Formula; Case; Functional; Remark; Result
B interstitial solute at the Sigma 3 (111) symmetric tilt grain boundary with [1-10] tilt axis in CsCl-type NiAl; areal solute density 1/0.57 nm⁻²; RPBE; not checked against measurements; segregation energy for the energetically preferred site, interstitial solute in bulk NiAl as reference (negative = stable segregation) -1.24 eV
interstitial N at the coincidence interface of NiAl(110) with Ta-terminated WC-type TaN(0001); Γ = 1/1.51 atoms/nm², 13:20 interface supercell, twisted by 16.1°, TaN lattice strained 1.5% and -0.6%; r2SCAN meta-GGA; "not checked against measurements; an idealized interface, with no sites tried inside the TaN"; segregation energy for the energetically preferred site, interstitial solute in bulk NiAl as reference (negative = stable segregation) -2.81 eV
interstitial O at the metastable form of the coincidence interface of NiAl(110) with N-terminated wurtzite AlN(000-1); most stable interstitial site, one solute atom per 0.93 nm², matched at 8:11 surface cells, rotated by 12.4°, AlN strained by 3.7% and -2.7%; r2SCAN meta-GGA; "not checked against measurements; an idealized interface, with no sites tried inside the AlN; the clean interface may be only metastable"; interstitial segregation energy with respect to bulk NiAl (negative if segregation is exothermic) -2.72 eV
interstitial H at the coincidence interface of NiAl(110) with O-terminated α-quartz SiO2(0001); one solute atom per 1.74 nm², matched at 15:8 surface cells, rotated by 30°, SiO2 strained by 2.9% and 0.8%; RPBE; "not checked against measurements; an idealized interface, with no sites tried inside the SiO2; the partner has distorted"; segregation energy for the energetically preferred site, interstitial solute in bulk NiAl as reference (negative = stable segregation) -1.29 eV